Crystal; Case; Method; Remark; Result
amorphous phosphosilicate with a 1:8 phosphorus-to-silicon atom ratio (represented by Si32P4O74); reaction P-O + H2 → P-H + H-O of one molecule with one P-O bond, one representative site, d(P–O) = 1.59 Å, ∠P–O–P = 133°, attacked P bound to 4 O, leaving O to 2 P; transition-state theory on r2SCAN+rVV10; "not checked against measurements; the glass is a bond-switching model; the highest of 2 saddles; the H passes by way of another atom; a higher saddle may lie on the way; no tunnelling or back reaction"; log₁₀ A (pre-exponential factor A in s⁻¹, with zero-point correction, 900 °C) 10.7
amorphous hydrogenated silicon carbonitride (a-SiCN:H) containing 39 at.% hydrogen (Si36N22C28H54 model); reaction Si-CH3 + HF → Si-F + CH4 of one molecule with one Si-CH3 bond, at one representative 1.87 Å Si–C bond, attacked Si coordinated by 1 H and 3 C, leaving C by 3 H and 1 Si at 105°, 113° and 114° to that bond; transition-state theory on r2SCAN+rVV10; "not checked against measurements; the glass is a bond-switching model; no tunnelling or back reaction"; log₁₀ A (pre-exponential factor A in s⁻¹, with zero-point correction, 900 °C) 13.0
porous OSG (SiCOH) with CH3/Si = 2/3 (Si27C18O45H54 cell); reaction Si-O + HCl → Si-Cl + H-O of one molecule with one Si-O bond, one representative site, d(Si–O) = 1.62 Å, ∠Si–O–Si = 150°, attacked Si bound to 3 O + 1 C, leaving O to 2 Si; transition-state theory on r2SCAN+rVV10; "not checked against measurements; the glass is a bond-switching model; rough, as the saddle's unstable mode wasn't resolved; no tunnelling or back reaction"; "log₁₀ A (pre-exponential factor A in s⁻¹, with zero-point correction, 25 °C) 10.7; log10 of the first-order rate constant in s⁻¹ at 400 °C for a molecule adjacent to the bond -0.5; log10 of the reaction rate per bond in s⁻¹ at 400 °C, in equilibrium with the gas at 1 bar -4.2; log₁₀ A (pre-exponential factor A in s⁻¹, with zero-point correction, 400 °C) 11.0; log10 of the first-order rate constant in s⁻¹ at 900 °C for a molecule adjacent to the bond 4.5; log10 of the reaction rate per bond in s⁻¹ at 900 °C, in equilibrium with the gas at 1 bar -0.1"
SiO2 in the amorphous state; reaction Si-O + HCl → Si-Cl + H-O of one molecule with one Si-O bond, one site chosen for a low-lying TS, d(Si–O) = 1.63 Å, ∠Si–O–Si = 122°, 4 O on the attacked Si, 2 Si on the leaving O; transition-state theory on r2SCAN+rVV10; "not checked against measurements; a learned potential made the glass; the highest of 2 saddles; rough, as the saddle's unstable mode wasn't resolved; no tunnelling or back reaction"; "log₁₀ A (pre-exponential factor A in s⁻¹, with zero-point correction, 25 °C) 10.9; log10 of the first-order rate constant in s⁻¹ at 400 °C for a molecule adjacent to the bond 2.2; log10 of the reaction rate per bond in s⁻¹ at 400 °C, in equilibrium with the gas at 1 bar -0.8; log₁₀ A (pre-exponential factor A in s⁻¹, with zero-point correction, 400 °C) 11.1; log10 of the first-order rate constant in s⁻¹ at 900 °C for a molecule adjacent to the bond 6.0; log10 of the reaction rate per bond in s⁻¹ at 900 °C, in equilibrium with the gas at 1 bar 1.9"
hydrogenated amorphous silicon carbide (a-SiC:H, 42 at.% H, Si40C44H60 cell); reaction Si-CH3 + H2 → Si-H + CH4 of one molecule with one Si-CH3 bond, at one 1.89 Å bond picked for a low transition state, with the attacked Si bonded to 3 C and 1 Si, and the leaving C to 3 H and 1 Si at angles of 107°, 107° and 119° to the bond; transition-state theory on r2SCAN+rVV10; "not checked against measurements; the glass is a bond-switching model; other bonds change too; no tunnelling or back reaction"; "log₁₀ A (pre-exponential factor A in s⁻¹, with zero-point correction, 25 °C) 13.2; log10 of the first-order rate constant in s⁻¹ at 400 °C for a molecule adjacent to the bond -4.5; log10 of the reaction rate per bond in s⁻¹ at 400 °C, in equilibrium with the gas at 1 bar -13.2; log₁₀ A (pre-exponential factor A in s⁻¹, with zero-point correction, 400 °C) 12.7; log10 of the first-order rate constant in s⁻¹ at 900 °C for a molecule adjacent to the bond 2.6; log10 of the reaction rate per bond in s⁻¹ at 900 °C, in equilibrium with the gas at 1 bar -4.7"
H-containing amorphous SiOCN (11 at.% H, simulated as Si40O40N18C10H14); reaction Si-C + HF → Si-F + H-C of one molecule with one Si-C bond, single representative site, bond length 1.86 Å, nearest neighbors 2 O, 1 N and 1 C for the attacked Si and 2 H and 2 Si for the leaving C, whose other bonds lie at 109°, 110° and 112° to the breaking bond; transition-state theory on r2SCAN+rVV10; "not checked against measurements; the glass is a bond-switching model; no tunnelling or back reaction"; log₁₀ A (pre-exponential factor A in s⁻¹, with zero-point correction, 900 °C) 12.7
Si2N2O in the amorphous state; reaction Si-O + H2 → Si-H + H-O of one molecule with one Si-O bond, for one 1.63 Å Si–O bond selected for low transition-state energy, attacked Si coordinated by 3 O and 1 N, leaving O by 2 Si, Si–O–Si angle 120°; transition-state theory on r2SCAN+rVV10; "not checked against measurements; a learned potential made the glass; the attacked bond doesn't fully break; no tunnelling or back reaction"; log₁₀ A (pre-exponential factor A in s⁻¹, with zero-point correction, 900 °C) 11.3